Simulation summary

At the r2SCAN level, BaLa2Ti3O10 in Cmcm shows a powder d of 0.00 pm/V and a largest d with pump and harmonic polarised alike of 0.00 pm/V.

At the r2SCAN+rVV10 and PBEsol+U level, CrPSe4 in C2/m shows a static dielectric constant of 12.7.

At the r2SCAN+SOC level, hole carriers in B1 titanium carbide (remark: The undoped crystal's own electrons and holes change the coefficient by 10 μV/K or more up to 10²¹ per cm³ at 300 K, up to 10²¹ at 600 K and up to 10²¹ at 900 K, and the second set's often at heavier doping and lower temperature too. Those values, of which some even have their sign reversed, hang on the overlap, and on giving electrons and holes the same relaxation time. r2SCAN can close a real gap. HSE06 gives these bands no gap) shows a Seebeck coefficient at 300 K (doping 1e+18 per cm³) of -5 μV/K, a Seebeck coefficient at 300 K (doping 1e+19 per cm³) of -5 μV/K, a Seebeck coefficient at 300 K (doping 1e+20 per cm³) of -5 μV/K and a Seebeck coefficient at 300 K (doping 1e+21 per cm³) of -5 μV/K.

At the r2SCAN level, Nb₂Co₂AlSb in I4̄2d shows a vibrational free energy (50 K) of 41 meV/atom, a vibrational free energy (100 K) of 39 meV/atom, a vibrational free energy (200 K) of 27 meV/atom, a vibrational free energy (298 K) of 4 meV/atom, a vibrational free energy (600 K) of -106 meV/atom and a vibrational free energy (1000 K) of -311 meV/atom.

At the r2SCAN level, Na₂O₂ (sodium peroxide) in P6̄2m shows a mean on site force constant (Na) of 73 N/m and a mean on site force constant (O) of 168 N/m.

According to r2SCAN+SOC, electrons in In2SnSe in I-42d (remark: The undoped crystal's own electrons and holes change the coefficient by 10 μV/K or more up to 10¹⁸ per cm³ at 300 K, up to 10¹⁸ at 600 K and up to 10¹⁹ at 900 K, and the second set's often at heavier doping and lower temperature too. Those values hang on the gap, and on giving electrons and holes the same relaxation time. r2SCAN can close a real gap) has a Seebeck coefficient at 600 K (doping 1e+18 per cm³) of -66 μV/K and a Seebeck coefficient at 600 K (doping 1e+19 per cm³) of -68 μV/K.

According to HSE06+SOC, AlSb (aluminum antimonide) in P4₂/mnm has a undoped Seebeck coefficient (a, 600 K) of -337 μV/K, a undoped Seebeck coefficient (a, 900 K) of -237 μV/K, a undoped Seebeck coefficient (c, 600 K) of -448 μV/K and a undoped Seebeck coefficient (c, 900 K) of -359 μV/K.

According to r2SCAN, MnSe in P63mc (remark: without LO-TO splitting) has a highest zone-center phonon frequency of 218 cm⁻¹.

At the r2SCAN level, Ca₂BiH in P4/nmm (remark: without LO-TO splitting) shows a highest zone-center phonon frequency of 968 cm⁻¹.

At the PBEsol+U level, Li4IrO5 in P-1 shows a highest polar longitudinal frequency of 718 cm-1.

At the r2SCAN+U level, AlCrGeO₆ in P4₂nm shows a rms displacement along one axis at 0 K (Al) of 0.043 Å, a rms displacement along one axis at 0 K (Cr) of 0.035 Å, a rms displacement along one axis at 0 K (Ge) of 0.034 Å and a rms displacement along one axis at 0 K (O) of 0.050 Å.

At the HSE06+SOC level, electron transport in SrCd₂As₂ in P3̄m1 shows a highest power factor over relaxation time (with a coefficient of at least 100 microvolt per K, 300 K) of 1.3 ×10¹⁰ W/(m K² s), a highest power factor over relaxation time (with a coefficient of at least 100 microvolt per K, 600 K) of 11 ×10¹⁰ W/(m K² s) and a highest power factor over relaxation time (with a coefficient of at least 100 microvolt per K, 900 K) of 21 ×10¹⁰ W/(m K² s).

According to r2SCAN and r2SCAN+rVV10, MgIn₂Te₂Se₂ in C2 has a largest Pockels coefficient of 6.29 pm/V, a largest n3r of 118 pm/V and a largest n3r over the permittivity along the field of 11.8 pm/V.

According to HSE06+SOC, electrons in CaZrGe2O7 in C2 has a Seebeck coefficient at 900 K (doping 1e+18 per cm³) of -552 μV/K, a Seebeck coefficient at 900 K (doping 1e+19 per cm³) of -355 μV/K, a Seebeck coefficient at 900 K (doping 1e+20 per cm³) of -172 μV/K and a Seebeck coefficient at 900 K (doping 1e+21 per cm³) of -67 μV/K.

At the r2SCAN level, ZnAl₂GeN₄ in I4̄2m shows a band edge's slope at 300 K (valence edge at a fixed lattice) of 0.20 meV/K, a band edge's zero point shift (valence edge at a fixed lattice) of 161 meV and a band edge's shift at 300 K (valence edge at a fixed lattice) of 191 meV.

According to r2SCAN, Sc8N5 in R-3m (remark: without LO-TO splitting) has a highest zone-center phonon frequency of 579 cm⁻¹.

At the r2SCAN+U level, MgNiF₄ in I4₁md (at a temperature of 600 K) shows a cubic forces at classical thermal displacements percent of harmonic of 28, a four phonon percent of heat carrying phonons scattering of 14 and a tunnelling percent of conductivity of 13.

According to r2SCAN, La₂SnO₅ in Pbam has a static dielectric constant of 21.3.

According to r2SCAN+SOC, hole carriers in AsP₃ in Cm (remark: The undoped crystal's own electrons and holes change the coefficient by 10 μV/K or more up to 10¹⁹ per cm³ at 300 K, up to 10²⁰ at 600 K and up to 10²⁰ at 900 K, and the second set's often at heavier doping and lower temperature too. Those values, of which some even have their sign reversed, hang on the gap, and on giving electrons and holes the same relaxation time. r2SCAN usually makes a gap too narrow. HSE06 gives these bands a gap of 0.55 eV) has a highest power factor over relaxation time (300 K) of 9.3 ×10¹⁰ W/(m K² s), a highest power factor over relaxation time (600 K) of 20 ×10¹⁰ W/(m K² s) and a highest power factor over relaxation time (900 K) of 29 ×10¹⁰ W/(m K² s).

At the r2SCAN level, AlSiP in R3m (at a temperature of 300 K) shows a lattice thermal conductivity (a) of 90 W/(m K), a lattice thermal conductivity (b) of 90 W/(m K) and a lattice thermal conductivity (c) of 69 W/(m K).

According to r2SCAN, HoSeF in Pnma (at a temperature of 600 K) has a frequency below which heat is carried in 100 nm grains (50%) of 52 cm-1 and a frequency below which heat is carried in 100 nm grains (90%) of 141 cm-1.

According to r2SCAN, Ni₂Ga₃ in P3̄m1 has a highest phonon frequency of 286 cm-1, a mean phonon frequency of 177 cm-1, a Debye temperature of the mean phonon frequency of 339 K, a widest phonon gap of 0 cm-1, a zero point energy of 32.8 meV/atom and an isochoric specific heat at 298 K of 0.357 J/(g K).

According to r2SCAN+SOC, hole carriers in SrHI (strontium hydride iodide) in P4/nmm has a Seebeck coefficient at 900 K (doping 1e+18 per cm³) of 623 μV/K, a Seebeck coefficient at 900 K (doping 1e+19 per cm³) of 426 μV/K, a Seebeck coefficient at 900 K (doping 1e+20 per cm³) of 237 μV/K and a Seebeck coefficient at 900 K (doping 1e+21 per cm³) of 100 μV/K.

According to r2SCAN+rVV10, Ge₄Te₃Se in R3m (remark: without LO-TO splitting) has a highest zone-center phonon frequency of 176 cm⁻¹.